optB88-vdW//rev-vdW-DF2 predicts that the reaction HCl* → Cl* + H* on Mo(110) precovered with 8.0 Cl per nm² (1.12 nm² cell) (remark: not checked against measurements; the layer rearranges into a higher form than its reference, and a lower one may exist) has a reaction energy at infinite separation of the adsorbed species of -1.25 eV.

r2SCAN+rVV10 gives SiPh(OMe)3 adsorbed on bare RuO2(110) (non-dissociative adsorption, θ = 0.85 nm⁻²) (remark: the slab's magnetism is unchecked; the slab's magnetism is probably much exaggerated; at best metastable, as a reacted form is lower in r2SCAN+rVV10) a net charge of the adsorbed species by Bader partitioning of 0.21 e, a Δφ upon adsorption of -1.15 eV and an absolute Hirshfeld spin moment of the adsorbate of 0.02 μ_B.

rev-vdW-DF2//r2SCAN+rVV10 gives the reaction S(g) → S(surface) on S-covered Al(110) at a coverage of 17.8 S atoms/nm², starting from the clean surface (0.90 nm^2 surface supercell) (remark: r2SCAN+rVV10 missed its lab check; a rebuilt layer, which a real surface needn't reach) an average reaction energy from zero to this coverage of -5.02 eV.

r2SCAN+rVV10 gives an orthorhombic (Pca2_1) Hf$_{0.5}$Zr$_{0.5}$O$_{2}$(111) ferroelectric capacitor with Ru(0001) electrodes at zero bias (6 cation planes thick, ordered alloy, hcp Ru strained to fit the film, abrupt single-domain model, polarization counted from cubic fluorite, with 1/4 O added for each outermost cation at its top interface, polarized toward the top interface, at the interface that the polarization points away from) (remark: not checked against measurements) a distance between the film's outermost cation plane and the first electrode plane of 2.89 Å, an electrode rumpling (first atomic layer) of 0.16 Å, an area-normalized Bader charge of the adjacent half-electrode of 1.34 e/nm², an average Bader charge of the film's outermost O atoms of -1.24 e and a height of the film's outermost O atom relative to its last cation plane of 0.98 Å.

PBEsol on HSE06 geometries predicts that Al on Ga's site next to a vacancy of Ga in wurtzite GaN (P63mc) (charge -1, spin 1, about C1 symmetry, nucleus: Ga with 4 N at 1.93 to 1.98 Å, 1.93 Å from the atom with the most spin) has a ⁶⁹Ga quadrupole coupling constant of 15.9 MHz and a site spin magnetisation (Voronoi-cell integration) of -0.003 electrons.

ωB97X-D3(BJ) gives gaseous ScI⁺ (doublet, cation of: scandium monoiodide) a zero-point energy correction of 0.021 eV and a harmonic vibrational frequency of 333 cm-1.

r2SCAN+rVV10 predicts that a surface Cl atom (bonded to Sn of the adsorbate; 0.3 Å below the adsorbate-free surface's top heavy atom) beside reacted Sn(NMe2)4 (split into C4H12Cl2N2Sn (with Cl2 from the slab, with no bond to the surface) and 2 × C2H6N (on Si)) on (2×1)-reconstructed Si(100) surface with each dimer atom capped by one Cl (coverage 0.85 × 10¹⁴ cm⁻²) (remark: other products may be lower) has a d(Cl–Sn_ads) of 2.38 Å.

ωB97M-V//ωB97X-D3(BJ) gives the formation of CHFBr⁺ by gas-phase elimination of atomic I from the rearranged molecular ion CHFBrI⁺ (remark: not checked against measurements) a ΔE$_{diss}$(0 K) of 0.60 eV.

r2SCAN+rVV10 gives polar orthorhombic (Pca21) HfO2 with Mg on 6.25% of the cation sites and compensating vacancies on 3.12% of the O sites (stress-free, one quasi-random Hf30Mg2O62 cell) a mean static relative permittivity at constant strain of 20.6, an ε$_{11}$^S (static, a = long axis) of 18.2, an ε$_{b}$ at fixed strain (static) of 21.4 and a low-frequency dielectric constant along [001], the polar axis, at constant strain of 22.1.

DFT-r2SCAN gives Si substituting for Ni at the coincidence interface of NiAl(110) with Ru(0001) (substituting for Ni 0.8 Å from the interface plane, one solute atom per 0.93 nm², matched at 8:15 surface cells, rotated by 30°, Ru strained by -0.2% and -2.2%) (remark: not checked against measurements; an idealized interface, with no sites tried inside the Ru) a segregation energy relative to a substitutional site in bulk NiAl (negative = favorable segregation) of -1.84 eV.

RPBE gives F in an interstitial site of the Σ3 (112)[1-10] symmetrical tilt boundary in CsCl-structured IrAl (Γ = 1/0.88 atoms/nm²) (remark: not checked against measurements) an interstitial segregation energy from bulk IrAl at the lowest-energy segregation site (negative if exothermic) of -2.15 eV.

r2SCAN with HSE06 band edges gives interstitial Ag (Ag$_{\mathrm{i}}$) in A-type La$_{2}$O$_{3}$ (under the most favourable growth conditions for the dopant, Δμ_Ag = 0 eV relative to the elemental phase) (remark: a lower state may be missing; not checked against measurements) a ΔE$_{f}$(q = +3) with the Fermi energy at the VBM of -1.19 eV, a ΔE$_{f}$(q = +2) with the Fermi energy at the VBM of -0.40 eV, a ΔE$_{f}$(q = +1) with the Fermi energy at the VBM of 0.63 eV, a ΔE$_{f}$(q = 0) with the Fermi energy at the VBM of 5.01 eV, a ΔE$_{f}$(q = -1) with the Fermi energy at the VBM of 8.64 eV and an E$_{form}$ (E$_{F}$ at midgap) of 3.27 eV.

DFT-r2SCAN predicts that N vacancy at the pure-edge threading dislocation with b = a in hexagonal AlN (P6$_{3}$mc) (Burgers vector 1/3⟨11-20⟩, line along [0001], glide plane (1-100), core structure: 4 ring, one defect per 10.0 Å of line) (remark: this method missed its lab check in Si; may include the metastable core's own relaxation) has a segregation energy to the dislocation with E$_{F}$ at VBM + 0.56 eV, sign chosen so that positive means attraction of 3.61 eV and a segregation energy to the dislocation with E$_{F}$ at VBM + 3.09 eV, sign chosen so that positive means attraction of 3.15 eV.

r2SCAN+rVV10//rev-vdW-DF2 predicts that TiF2 adsorbed on Al-terminated γ-TiAl(110) (remark: the same calculation in rev-vdW-DF2 missed its lab check; the energy of spin polarization is rev-vdW-DF2's; the slab's lower magnetic state isn't used) has an E$_{form}$ (ref. Ti(s), HF(g), H$_{2}$(g)) of -4.25 eV.

optB88-vdW//r2SCAN+rVV10 predicts that the reaction Ru(EtCp)2 → C14H17Ru* + H* (by C-H scission; Ru(EtCp)2 = bis(ethylcyclopentadienyl)ruthenium) at a full inhibitor layer of benzotriazole (bound by benzotriazole → C6H4N3* + ½ H2; 4.7 per nm²), less one molecule per cell, on clean Cu(111) (simulation cell cross-section 1.48 nm²) (remark: not checked against measurements; the inhibitors move aside, over an unknown barrier) has an energy of the transition state with respect to the separated reactants of 1.90 eV, an E$_{a}$ from the adsorbed state of 2.68 eV, a ΔE‡ shift of the TS level by the inhibitor (inhibited − uninhibited, best site on each) of 1.72 eV and a ΔE$_{rxn}$ (separated reactants → adsorbed products) of 1.39 eV.

DFT-HSE06 gives substitutional defect O_Se in an unsupported 1T-HfSe$_{2}$ sheet one monolayer thick (remark: a lower bound, as the guest's own compounds aren't counted; not checked against measurements) a formation energy in charge state 0, Hf-rich conditions, with O in equilibrium with O$_{2}$ gas of -4.90 eV and a formation energy in charge state 0, Se-rich conditions, with O in equilibrium with O$_{2}$ gas of -2.58 eV.